First-principles data

[HSE06 on r²SCAN geometries] amorphous InGaZnO4 cooled from the melt at 270 K/ps, O atom (bonded to 2 Ga and 1 Zn; 3.37 Å from the defect) at an O vacancy (charge +2; the missing O was bonded to 1 In and 2 Zn; nearest metals Zn at 2.6 Å, Zn at 2.7 Å, In at 3.1 Å, Zn at 3.5 Å and Ga at 3.6 Å) (remark: such values missed their lab check; a learned potential made the glass; includes a lasting rearrangement of the glass; the sign means little, as η is near 1): ¹⁷O quadrupole coupling constant (C_Q) = 3.64 MHz